Simulation summary

We ran r2SCAN+rVV10 on tetragonal SrPbS2 in I41/amd and found that its highest value of the Brillouin figure n⁷p²/(ρv) is 2839 10⁻⁹ m² s/kg, its mean refractive index change per unit pressure is 18.47 10⁻³ per GPa, its stress-optical constant C_max is 35.12 per TPa and its max. AOFM for longitudinal acoustic waves is 58.17 10⁻¹⁵ s³/kg.

We ran r2SCAN+rVV10 on orthorhombic TlSrPS4 in Pnma and found that its highest value of the Brillouin figure n⁷p²/(ρv) is 2402.8 10⁻⁹ m² s/kg, its mean refractive index change per unit pressure is 48.13 10⁻³ per GPa, its stress-optical constant C_max is 48.32 per TPa and its max. AOFM for longitudinal acoustic waves is 135.4 10⁻¹⁵ s³/kg.

We ran r2SCAN+rVV10 on tetragonal Na2HgSnS4 in I-4 and found that its highest value of the Brillouin figure n⁷p²/(ρv) is 310.6 10⁻⁹ m² s/kg, its mean refractive index change per unit pressure is 31.43 10⁻³ per GPa and its max. AOFM for longitudinal acoustic waves is 23.4 10⁻¹⁵ s³/kg.

When hexagonal Pb7O(BO3)(CO3)3(OH)3 in P63mc is calculated with r2SCAN+rVV10, the highest value of the Brillouin figure n⁷p²/(ρv) is 304.9 10⁻⁹ m² s/kg, the mean refractive index change per unit pressure is 23.50 10⁻³ per GPa, the stress-optical constant C_max is 8.4 per TPa and the max. AOFM for longitudinal acoustic waves is 41.3 10⁻¹⁵ s³/kg.

When triclinic K2Cd(SeO4)2·2H2O in P-1 is calculated with r2SCAN+rVV10, the highest value of the Brillouin figure n⁷p²/(ρv) is 124.9 10⁻⁹ m² s/kg, the mean refractive index change per unit pressure is 12.18 10⁻³ per GPa, the stress-optical constant C_max is 6.86 per TPa and the max. AOFM for longitudinal acoustic waves is 5.90 10⁻¹⁵ s³/kg.

When monoclinic K2NaBP2 in C2/m is calculated with r2SCAN+rVV10, the highest value of the Brillouin figure n⁷p²/(ρv) is 1360.1 10⁻⁹ m² s/kg, the mean refractive index change per unit pressure is 17.34 10⁻³ per GPa, the stress-optical constant C_max is 101.9 per TPa and the max. AOFM for longitudinal acoustic waves is 32.2 10⁻¹⁵ s³/kg.

When CsTl7(TeO3)4 in P1 is calculated with r2SCAN+rVV10, the highest value of the Brillouin figure n⁷p²/(ρv) is 1086.2 10⁻⁹ m² s/kg, the mean refractive index change per unit pressure is 70.40 10⁻³ per GPa, the stress-optical constant C_max is 56.21 per TPa and the max. AOFM for longitudinal acoustic waves is 317.1 10⁻¹⁵ s³/kg.

When tetragonal Na2CdTiS4 in I-4 is calculated with r2SCAN+rVV10, the highest value of the Brillouin figure n⁷p²/(ρv) is 639.3 10⁻⁹ m² s/kg, the mean refractive index change per unit pressure is 20.51 10⁻³ per GPa, the stress-optical constant C_max is 121.6 per TPa and the max. AOFM for longitudinal acoustic waves is 26.35 10⁻¹⁵ s³/kg.